DFT results

We ran PBEsol on HSE06 geometries on In on Si's site next to interstitial Fe in diamond cubic Si [Fd-3m] (charge +1, spin 2, about Cs symmetry, nucleus: Si with 3 Si at 2.34 to 2.38 Å, 1 Fe at 2.41 Å and 1 In at 2.65 Å, 2.41 Å from the atom with the most spin, mean of 2 alike) (remark: another electronic state than HSE06's; not a gapped ground state in this method; the isotropic part lacks core polarization) and found that its Fermi-contact hyperfine coupling a for silicon-29 is -0.94 MHz and its silicon-29 dipolar hyperfine coupling constant (A∥ − A_iso)/2 is -3.10 MHz.

When interstitial Ta in β-Si3N4 [P63/m] (charge -2, spin 1/2, about C1 symmetry, nucleus: Si with 4 N at 1.71 to 1.75 Å, 3.46 Å from the atom with the most spin, mean of 2 alike) is calculated with HSE06 (remark: a lower, rearranged state exists; the isotropic part lacks core polarization), the Fermi-contact hyperfine coupling a for silicon-29 is -9.82 MHz and the silicon-29 dipolar hyperfine coupling constant (A∥ − A_iso)/2 is -0.45 MHz.

When substitutional Ga on the Si site paired with substitutional N on the O site in quartz (silica) [P3_221] (charge +1, spin 1/2, about C1 symmetry, nucleus: Si with 3 O at 1.59 to 1.63 Å and 1 N at 1.82 Å, 1.82 Å from the atom with the most spin) is calculated with PBEsol on HSE06 geometries (remark: the isotropic part lacks core polarization), the Fermi-contact hyperfine coupling a for silicon-29 is 12.9 MHz and the silicon-29 dipolar hyperfine coupling constant (A∥ − A_iso)/2 is -1.18 MHz.

When a C vacancy in 4H-silicon carbide (4H polytype, charge +1, spin 1/2, on the quasi-cubic site of C, about Cs symmetry, nucleus: Si with 4 C at 1.88 to 1.89 Å, 5.1 Å from the atom with the most spin) is calculated with PBEsol on HSE06 geometries (remark: the isotropic part lacks core polarization), the Fermi-contact hyperfine coupling a for silicon-29 is -13.6 MHz and the silicon-29 dipolar hyperfine coupling constant (A∥ − A_iso)/2 is -1.00 MHz.

We ran HSE06 on substitutional Sb on the Si site in sinoite (disilicon dinitride oxide) (charge 0, spin 1/2, about C1 symmetry, nucleus: Si with 1 O at 1.60 Å and 3 N at 1.69 to 1.75 Å, 3.07 Å from the atom with the most spin) (remark: the isotropic part lacks core polarization) and found that its Fermi-contact hyperfine coupling a for silicon-29 is 6.99 MHz and its silicon-29 dipolar hyperfine coupling constant (A∥ − A_iso)/2 is -1.36 MHz.